DFT results

At the DD-PBE0 level, Sr substituting for Y in orthorhombic LaYO3 [Pnma] (1 in 8) shows a net spin magnetic moment per cell of 1 Bohr magnetons.
At the DFT-PBEsol level, the (100) surface of Ti8In [I4/mmm] (8.9 Å film) shows a γ_surf of 2.28 J/m2.